The point defect Y_Sn in ilmenite cadmium metastannate (sublattice concentration 1/8) was studied in r2SCAN, where its computed maximum gap around the Fermi energy equals 1.790 eV and its computed energy of the lowest unoccupied state relative to the highest occupied state equals 0.000 eV. As measured, undoped CdSnO3 (ilmenite, R-3) has a band gap of 3.07 eV.
The point defect P_Te (site 3 of 4) in Cd₃Hg₃S₂Te₄ [Pm] (sublattice concentration 1/8) was studied in PBEsol, where its substitution energy equals 1.05 eV.
Within r2SCAN, the neutral point defect Irᵢ in Y₄Ir₄Ga [C2/m] (27-atom simulation cell) is found to have a maximum host-atom displacement Δr_max of 0.619 Å.
Within HSE06, the (110) surface of cubic BaF2 [Fm-3m] (6.5 Å film) is found to have a computed band gap Eg of 7.01 eV. In experiments on bulk BaF2 (Fm-3m), the band gap is 10.5 eV.